[PBEsol] ordered Al₀.₅In₀.₅P₀.₅As₀.₅ (space group #8) (remark: doubtful: it includes the strain energy of another functional's geometry): formation enthalpy = -0.35 eV atom⁻¹
[PBEsol] Al₂GaScO₆ (space group #146): formation enthalpy = -2.94 eV atom⁻¹
[PBEsol] ordered Zr₀.₅Ti₀.₅Si (space group #31): formation enthalpy = -0.92 eV atom⁻¹
[MACE-MPA-0 (machine-learned potential)] HfZrNb2O8 (space group I-42m): formation enthalpy = -3.00 eV atom⁻¹
[PET-OMat-S (machine-learned potential)] AlGaNAs (space group #156): formation enthalpy = -0.34 eV atom⁻¹
[PBEsol] GaAl3PSb3 (space group Pm): formation enthalpy = -0.17 eV atom⁻¹
[r2SCAN] ordered Sb₂Se₀.₅S₂.₅, two-dimensional structure (remark: doubtful: it includes the strain energy of another functional's geometry): formation enthalpy = -0.25 eV atom⁻¹
[PBE] spinel Cr₂CuSe₄: formation enthalpy = -0.48 eV atom⁻¹
[SCAN] AgGaTe2 (space group I-42d) (remark: doubtful: it includes the strain energy of another functional's geometry): formation enthalpy = -0.28 eV atom⁻¹ [experiment: formation enthalpy -140.2 kJ/mol]
[PBE] TaAlO₄ (space group #36): formation enthalpy = -2.69 eV atom⁻¹
[LAK] Ag4AlGa3O8 (space group R-3m) (remark: doubtful: it includes the strain energy of another functional's geometry): formation enthalpy = -1.70 eV atom⁻¹
[PET-OMat-S (machine-learned potential)] Zr12MnNiTe4 (space group P-62m): formation enthalpy = -0.54 eV atom⁻¹